Computed values

DFT-PBEsol predicts that V$_{3}$SnO$_{8}$ in P2 ((100) biaxial strain, ε = +2.25%) has a total magnetic moment per atom of 0.2 μB/atom.
DFT-HSE06 gives Fe$_{4}$Cu$_{3}$Pt$_{2}$ in Imm2 a total magnetic moment per atom of 1.5 μB/atom.